DFT results

amorphous form of InGaZnO₄, In atom (neighbours O at 2.05, 2.07, 2.13, 2.29 and 2.45 Å; nearest metal Zn at 3.17 Å; 2.66 Å from the defect) at an O vacancy holding two H (charge +1; as two H on metals; the missing O was bonded to 1 Ga and 3 Zn; nearest metals Zn at 1.8 Å, Zn at 1.9 Å, Zn at 2.6 Å, Ga at 3.1 Å and In at 3.4 Å) by HSE06 on r²SCAN geometries (remark: a learned potential made the glass; the structure isn't a minimum in HSE06; this form is never the stable one in HSE06) → net s spin on the atom (in its PAW sphere) -0.003 electrons, net p spin on the atom (in its PAW sphere) -0.004 electrons, net d spin on the atom (in its PAW sphere) -0.001 electrons